{"compound": "Li2MnI6", "space_group": "R-3", "method": "r2SCAN+rVV10", "net magnetization [μB/atom]": 0.33}
{"compound": "Li3PaSe4", "space_group": "P2/c", "method": "r2SCAN+rVV10", "net magnetization [μB/atom]": 0.00}
{"compound": "barium iodide", "space_group": "P4/nmm", "method": "r2SCAN+rVV10", "net magnetization [μB/atom]": 0.00}
{"compound": "Y2Fe3Co", "space_group": "P63/mmc", "method": "PBE", "net magnetization [μB/atom]": 1.07}
{"compound": "zinc-blende aluminum phosphide", "space_group": "F-43m", "method": "HSE06", "net magnetization [μB/atom]": 0.00}
{"compound": "LaMnCuGe2", "space_group": "I-4m2", "method": "r2SCAN", "net magnetization [μB/atom]": 0.80}
{"compound": "SrCd2TeO6", "space_group": "P21", "method": "r2SCAN+rVV10", "net magnetization [μB/atom]": 0.00}
{"compound": "AgMgPtO4", "space_group": "Imma", "method": "r2SCAN", "net magnetization [μB/atom]": 0.00}
{"compound": "K3Ag2O4", "space_group": "C2/m", "method": "r2SCAN", "net magnetization [μB/atom]": 0.00}
{"compound": "BaEu2NiO5", "space_group": "Immm", "method": "r2SCAN+U", "net magnetization [μB/atom]": 0.00}
{"compound": "Ca2BeReN4", "space_group": "I-4", "method": "r2SCAN+rVV10", "net magnetization [μB/atom]": 0.00}
{"compound": "La4Y2OsCd2", "space_group": "Immm", "method": "r2SCAN", "net magnetization [μB/atom]": 0.00}
{"compound": "Cs2NbOF5", "space_group": "I4mm", "method": "r2SCAN+rVV10", "net magnetization [μB/atom]": 0.00}
{"compound": "K2CoCl2F4", "space_group": "C2/m", "method": "r2SCAN+U", "remark": "the magnetic order is undecided", "net magnetization [μB/atom]": 0.00}
{"compound": "Ag5Zn2Fe3O10", "space_group": "C2/m", "method": "PBE+U", "net magnetization [μB/atom]": 0.20}
{"compound": "ThAuAs2", "space_group": "I4/mmm", "method": "r2SCAN", "net magnetization [μB/atom]": 0.00}